compound & space group & case & method & remark & result \\
\hline
bixbyite indium(III) oxide & - & phosphorus interstitial ($\mathrm{P_{i}}$) & DFT (r2SCAN) & - & Bader charge on P for defect charge state q = +5 3.86 e; Bader charge on P for defect charge state q = +3 2.38 e \\
wurtzite cadmium sulphide & - & phosphorus-on-sulfur substitution ($\mathrm{P_{S}}$) & r2SCAN+rVV10 & - & Bader charge on P for defect charge state q = +3 0.33 e; Bader charge on P for defect charge state q = -1 -0.88 e \\
rhombohedral indium gallium zinc oxide & R3m, No. 160 & phosphorus-on-indium substitution ($\mathrm{P_{In}}$) & DFT (r2SCAN) & - & Bader charge on P for defect charge state q = +2 3.57 e \\
monoclinic arsenic selenide & C2/m, No. 12 & phosphorus-on-selenium substitution ($\mathrm{P_{Se}}$), Wyckoff letter i, multiplicity 4, bonded to 3 As, mean bond length 2.64 Å & r2SCAN+rVV10 & - & Bader charge on P for defect charge state q = +1 -0.07 e; Bader charge on P for defect charge state q = -1 -0.34 e \\
cubic boron arsenide & - & phosphorus-on-arsenic substitution ($\mathrm{P_{As}}$) & DFT (r2SCAN) & - & Bader charge on P for defect charge state q = 0 -0.55 e \\
YAG (yttrium aluminum garnet) & - & phosphorus interstitial ($\mathrm{P_{i}}$) & DFT (r2SCAN) & the guest may have taken a host atom's site & Bader charge on P for defect charge state q = -3 -1.98 e \\
monoclinic Al$_{3}$N$_{4}$Y & Cm, No. 8 & phosphorus-on-yttrium substitution ($\mathrm{P_{Y}}$), chemically ordered alloy & DFT (r2SCAN) & - & Bader charge on P for defect charge state q = +2 3.45 e; Bader charge on P for defect charge state q = 0 1.95 e \\
indium(III) nitride & - & phosphorus interstitial ($\mathrm{P_{i}}$) & DFT (r2SCAN) & the guest may have taken a host atom's site & Bader charge on P for defect charge state q = +5 3.36 e \\
trigonal yttrium oxyfluoride & - & phosphorus-on-oxygen substitution ($\mathrm{P_{O}}$) & DFT (r2SCAN) & - & Bader charge on P for defect charge state q = +5 2.33 e; Bader charge on P for defect charge state q = +3 0.87 e; Bader charge on P for defect charge state q = +1 -0.50 e; Bader charge on P for defect charge state q = -1 -1.62 e \\
alpha-arsenic tritelluride & C2/m, No. 12 & phosphorus-on-tellurium substitution ($\mathrm{P_{Te}}$), Wyckoff letter i, multiplicity 4, bonded to 3 As, mean bond length 2.80 Å & r2SCAN+rVV10 & - & Bader charge on P for defect charge state q = -1 -0.34 e \\
tetragonal ordered Ge$_{0.25}$Si$_{0.75}$ & P$\bar{4}$m2, No. 115 & phosphorus-on-silicon substitution ($\mathrm{P_{Si}}$), chemically ordered alloy, 1c position with a first shell of 4 Si at a mean radius of 2.36 Å & DFT (r2SCAN) & may be far off, from a poor partition & Bader charge on P for defect charge state q = +1 -1.57 e \\
monoclinic ZrO2 & P21/c & interstitial P & DFT (r2SCAN) & - & Bader charge on P for defect charge state q = +5 3.88 e; Bader charge on P for defect charge state q = +3 2.38 e; Bader charge on P for defect charge state q = +1 1.03 e; Bader charge on P for defect charge state q = -1 -0.20 e; Bader charge on P for defect charge state q = -3 -1.23 e \\
3R-MoS2 & R3m & P on S's site, on the 3a site with 3 Mo neighbours at a mean 2.40 Å & r2SCAN+rVV10 & - & Bader charge on P for defect charge state q = -1 -0.48 e \\
α-silicon nitride & - & phosphorus interstitial ($\mathrm{P_{i}}$) & DFT (r2SCAN) & - & Bader charge on P for defect charge state q = +3 1.67 e; Bader charge on P for defect charge state q = +2 1.08 e; Bader charge on P for defect charge state q = +1 0.50 e; Bader charge on P for defect charge state q = 0 -0.01 e; Bader charge on P for defect charge state q = -1 -0.49 e; Bader charge on P for defect charge state q = -3 -1.84 e \\